First-principles data

DFT-LDA run on In2GaAlAs4 (Pmm2) finished: θD^el = 291.1 K
MACE-MPA-0 (machine-learned potential) run on In3Ga2As4Sb (Imm2) finished: θD^el = 225.1 K
SevenNet-0 (machine-learned potential) run on Zr3WO8 (P1) finished: θD^el = 433.5 K
GFN1-xTB (tight binding) run on AlInGa2P3As (Pm) finished: θD^el = 327.8 K
SevenNet-0 (machine-learned potential) run on CuAuIn2 (Cmmm) finished: θD^el = 144.9 K
GFN1-xTB (tight binding) run on ordered Sn0.5Si4.5C (P3) finished: θD^el = 530.9 K
DFT (PBEsol) run on HfSnS4 (Imma) finished: θD^el = 264.9 K
DFT (PBEsol) run on ordered GeTe0.25S0.75 (Pm-3m) finished: θD^el = 372.9 K
DFT (PBE) run on K2TaBiO6 (Fm-3m) finished: θD^el = 514.5 K
MACE-MPA-0 (machine-learned potential) run on CaSO3 (Pnma) finished: θD^el = 429.1 K
PET-MAD-S 1.6 (machine-learned potential) run on Ta2NbV3N6 (P-6) finished: θD^el = 692.7 K
MACE-MPA-0+D3(BJ) (machine-learned potential) run on ZrTiSi2N4O2 (P1) finished: θD^el = 501.3 K
DFT (PBE) run on Cd2HgZn2S5 (R3m) finished: θD^el = 235.9 K
PET-OMAD-S (machine-learned potential) run on GeHf2N4 (Pm) finished: θD^el = 264.7 K
MACE-MPA-0 (machine-learned potential) run on Lu2TaAsO8 (Cm) finished: θD^el = 442.0 K
DFT (PBEsol) run on ordered LiCl0.75Br0.25 (R-3m) finished: θD^el = 388.0 K
MACE-MPA-0 (machine-learned potential) run on InScGaN3 (Cm) finished: θD^el = 425.6 K
DFT-LDA run on ordered Sc0.5In0.5N (C2/m) finished: θD^el = 621.3 K
DFT (PBE) run on Cs2Ca2Br5Cl (I4/mmm) finished: θD^el = 177.1 K
SevenNet-0 (machine-learned potential) run on InGa2AlO6 (Cm) finished: θD^el = 479.0 K
MACE-MPA-0+D3(BJ) (machine-learned potential) run on MgGeO3 (C2/m) finished: θD^el = 476.7 K
PET-MAD-S 1.6 (machine-learned potential) run on LaThZn (Ima2) (remark: doubtful: it relaxed to a cell whose proportions differ from the given one's by over 8%) finished: θD^el = 144.8 K
DFT (PBE) run on AlNi (P4/mmm) (remark: doubtful) finished: θD^el = 506.4 K
EAM (force field) run on L10 PdPt (P4/mmm) finished: θD^el = 266.4 K